Simulation summary

hydroxylated hexagonal La$_2$O$_3$(0001) surface at a coverage of 10.0 OH nm⁻², surface O atom (bonded to 3 La, and to Ta of the adsorbate; 0.2 Å below the adsorbate-free surface's top heavy atom) beside the adsorbed product of the step O-H* + O-Ta(NMe2)4* → (O)2Ta(NMe2)3* + HNMe2 (earlier: Ta(NMe2)5 binds at O-H and loses NMe2 as HNMe2), coverage = 0.83/nm2; r²SCAN+rVV10 (remark: one of several forms of this termination; the surface is metastable, as it has a lower form; the product may have lower forms); O-La bond length (min) 2.56 angstrom; largest bond length d(O–La) 2.77 angstrom; O(surface)-Ta(adsorbate) bond distance 1.93 angstrom
transition state for diffusion of F into the Si/Ti-terminated C54-TiSi2(131) surface, axes a < b < c, the most weakly bound atom of an adsorbed layer of 9.5 F atoms/nm² (7 per cell), with the others left on the surface, between its most stable site up to 2.15 Å deep and that 2.15 to 4.3 Å deep; rev-vdW-DF2 (remark: the saddle leads to a state with a displaced host atom); F z-coordinate relative to the top atoms of the clean slab (positive towards vacuum) -3.52 angstrom; distance from the fluorine atom to its nearest silicon neighbor 1.81 angstrom; distance from the fluorine atom to its nearest titanium neighbor 2.14 angstrom; distance between F and its nearest F neighbour in the adsorbed layer 5.33 angstrom; q$_{Bader}$(F) -0.97 e
anatase TiO$_2$, N$_{O}$, spin-polarized, total moment 0 μB at charge state +1 and 1 μB at charge state 0, not the lowest-energy structure but a metastable one at charge state +1; HSE06 (remark: one charge is never the lowest (negative U); a lower electronic state was found; the host also self-traps holes; such barriers missed their lab check, and real ones can be far lower); classical thermal barrier for hole capture from the 1D configuration-coordinate model, starting charge state 0 0.02 eV; E$_b$ (Marcus), hole capture, q = 0 0.02 eV
bare α-Al2O3(0001), band of the Al-O stretch of O bonded to three Al and Hf (mixed with the motion of the slab's own bonds; antisymmetric Al-O stretch of O bonded to two Al and Hf; one mode per cell) at the reacting site before the step HfCl3* → HfCl2* + Cl* (earlier: HfCl4 dissociates at its bond to Cl), 1.4 nm² cell; PBEsol (remark: such values missed their lab check in r2SCAN+rVV10; other bonds also changed, which the equation doesn't show; less sure, as it couples to atoms that were held); harm. freq. 678 cm^-1
amorphous In-Ga-Zn oxide (In:Ga:Zn = 1:1:4), O atom (of those within 4 Å) whose 1s level changes most at an O vacancy (charge 0); r²SCAN (remark: such values missed their lab check; a learned potential made the glass; some sites may ionize in a larger cell; some sites include a lasting rearrangement of the glass); 25-site mean of the magnitude of C_Q = eQV_zz/h for O-17 2.89 MHz; minimum magnitude of the ¹⁷O quadrupolar coupling constant C_Q over 25 sites 1.03 MHz; unsigned ¹⁷O QCC (C_Q), max. over 25 sites 5.45 MHz; ¹⁷O NQCC (C_Q) magnitude scatter (1σ, N = 25 sites) 1.19 MHz; mean absolute nuclear quadrupole coupling constant C_Q of oxygen-17 across the 5 sites bonded to 1 gallium and 3 zinc neighbours 2.28 MHz; mean absolute nuclear quadrupole coupling constant C_Q of oxygen-17 across the 3 sites bonded to 2 indium and 2 zinc neighbours 2.54 MHz
F-terminated bixbyite In$_2$O$_3$(111) (3.4 F nm⁻²), ligand transfer F* + Al(CH3)3 → CH3* + AlF(CH3)2, which hands CH3 to a top In atom (originally bonded to 3 O and 3 F; already with 2 CH3 in place of as many F; already 2.7 Å from its original site), 1.78 nm² supercell; r²SCAN+rVV10 (remark: not checked against measurements; other bonds change too); ΔE (separated reactants → separated products) -0.58 eV; reaction energy to the adsorbed products, referenced to the separated reactants, excluding desorption -3.39 eV; energy to desorb the gaseous product 2.81 eV
pristine Si$_{0.5}$Ge$_{0.5}$(100) with buckled dimers in a p(2×2) arrangement, Cl atom (bonded to Al, and to Si of the surface) of intact adsorbed AlMe2Cl, coverage = 0.82/nm2; PBEsol ΔSCF on r²SCAN+rVV10 geometries (remark: its lab check passed, but had no case like this; one random arrangement of the alloy; at best metastable, as a reacted form is lower); Cl 2p3/2 binding energy (referenced to the vacuum level of the adsorbate-free surface, calibrated to one measured line) 204.38 eV
rock-salt-structured SrO with Sr-site Ba substitution (2 in 16 f.u.), one quasi-random cell, stress-free, space group Fmmm, pseudocubic axes a ≤ b ≤ c; r²SCAN+rVV10 (remark: not checked against measurements); lattice constant a 5.193 angstrom; b 5.193 angstrom; lattice parameter c 5.193 angstrom; cell volume per formula unit 35.01 Å3; largest absolute difference between a cell angle and 90° 0.1 °